Simulation summary

When CSiO4 [F-43m] is calculated with SevenNet-0 (machine-learned potential) (remark: without LO-TO splitting), the ω_max(Γ) is 1275 cm⁻¹.
We ran r²SCAN on Ga6P5As [P3m1] (remark: without LO-TO splitting) and found that its ω_max(Γ) is 388 cm⁻¹.
When InCu3O2 [R-3m] (at p = 10 GPa) is calculated with r²SCAN (remark: without LO-TO splitting), the ω_max(Γ) is 620 cm⁻¹.
We ran GGA-PBEsol on HfSc3N4 [Pm-3m] (remark: without LO-TO splitting) and found that its ω_max(Γ) is 538 cm⁻¹.
When CdSe [Fm-3m] (+1.2% uniaxial strain along [111]) is calculated with GGA-PBEsol (remark: without LO-TO splitting), the ω_max(Γ) is 104 cm⁻¹. When unstrained CdSe (wurtzite, P63mc) is measured, the zone-centre TO phonon is 172 cm⁻¹ (single crystal, E1).
When TiSnSi2O8 [Immm] is calculated with rigid-ion Morse (force field) (remark: without LO-TO splitting), the ω_max(Γ) is 988 cm⁻¹.
We ran SevenNet-0+D3(BJ) (machine-learned potential) on ordered Mg0.5Zn0.5Cl2 [P2/m] (remark: without LO-TO splitting) and found that its ω_max(Γ) is 280 cm⁻¹.
When LiAgSbNbO6 [R3] is calculated with SevenNet-l3i5+D3(BJ) (machine-learned potential) (remark: without LO-TO splitting), the ω_max(Γ) is 812 cm⁻¹.